Calculated properties

- Pt$_{2}$RhRu$_{5}$ (P3m1), +2.25% [11$\bar{2}$0] uniaxial strain, lateral dimensions fixed: mBEEF density of electronic states g(E) within roughly 0.2 eV on either side of the Fermi level 1.024 states/eV per atom